monoclinic Hg1 Li2 Se1 Sn1 Te3 (Cm) / r²SCAN / softest optical mode frequency at q = 0 (negative if unstable): 31.12 cm⁻¹
trigonal C1 N1 Nb2 Ta2 (P-3m1) / HSE06 / softest optical mode frequency at q = 0 (negative if unstable): 78.60 cm⁻¹